Computed values

r2SCAN+U run on Ni2CaTeO6 (space group R3, #146) finished: electron DOS mass mde = 0.39 m_0, effective density of states for electrons at room temperature = 6e+18 cm⁻³, splitting between the lowest CB and the next like-spin CB = 0.94 eV, absolute energy difference between the majority- and minority-spin conduction band edges = 0.02 eV, effective mass of a hole (m*h) = 13 m_0, hole density-of-states effective mass = 17 m_0